an O vacancy with added H near the interface of orthorhombic Hf0.5Zr0.5O2(100) on amorphous Al2O3 (within non-crystalline Al2O3, 0.7 Å from interface no. 1) was studied in HSE06 (remark: one site in one model; a metastable level; the passivant doesn't stay bonded at the defect; its depth differs with its charge; this method missed its lab check), where its position of the +3/+2 level above the valence-band top of orthorhombic Hf0.5Zr0.5O2 equals 4.21 eV.